{"formula": "BaSrZnWO6", "sg": "F-43m", "xc": "r2SCAN+rVV10", "volume [Å³ per atom]": 12.9}
{"formula": "Ba2Ru3O10 (barium ruthenium oxide)", "sg": "#12", "xc": "r2SCAN", "volume [Å³ per atom]": 14.3}
{"formula": "ordered Mg1.5Zn1.5Ga4", "sg": "#71", "xc": "r2SCAN", "volume [Å³ per atom]": 17.4}
{"formula": "ordered NaI0.5Cl0.5", "sg": "#166", "xc": "r2SCAN+rVV10", "volume [Å³ per atom]": 27.0}
{"formula": "Ag2PtF6 (silver platinum fluoride)", "sg": "#148", "xc": "r2SCAN+D4", "volume [Å³ per atom]": 13.8}
{"formula": "CsErZnO3 (cesium erbium zinc oxide)", "sg": "#63", "xc": "r2SCAN", "volume [Å³ per atom]": 17.8}
{"formula": "UPtAl intermetallic", "sg": "#189", "xc": "r2SCAN", "volume [Å³ per atom]": 19.9}
{"formula": "In2S5 (indium sulfide)", "sg": "#14", "xc": "r2SCAN", "volume [Å³ per atom]": 28.5}
{"formula": "PrPdHg5 intermetallic", "sg": "#123", "xc": "r2SCAN", "volume [Å³ per atom]": 24.2}
{"formula": "Pb4SnTeS4", "sg": "R3m", "xc": "HSE06+D3", "volume [Å³ per atom]": 26.3}
{"formula": "Cu8Mg16In7WSe32", "sg": "#1", "xc": "r2SCAN+rVV10", "volume [Å³ per atom]": 25.0}
{"formula": "Bi4As2Se3", "sg": "#164", "xc": "rev-vdW-DF2", "volume [Å³ per atom]": 28.2}